Computed values

3R-MoTe2 [R3m, No. 160] was studied in r²SCAN + spin-orbit coupling (remark: The undoped crystal's own electrons and holes change the coefficient by 10 μV/K or more up to 10¹⁹ per cm³ at 900 K, and the second set's often at heavier doping and lower temperature too. Those values hang on the gap, and on giving electrons and holes the same relaxation time. r2SCAN usually makes a gap too narrow. HSE06 gives these bands a gap of 1.18 eV), where its intrinsic σ/τ along the a axis at 600 K equals 0.0024 ×10¹⁸ per Ω m s, its intrinsic σ/τ along the a axis at 900 K equals 0.086 ×10¹⁸ per Ω m s, its intrinsic σ/τ along c at 600 K equals 0.0015 ×10¹⁸ per Ω m s and its intrinsic σ/τ along c at 900 K equals 0.051 ×10¹⁸ per Ω m s.
berlinite-type GaPO4 was studied in r2SCAN, where its NLO coefficient d_powder equals 0.65 pm/V, its maximum SHG coefficient d for parallel pump and harmonic polarizations equals 0.94 pm/V and its Miller's delta equals 0.157 pm/V.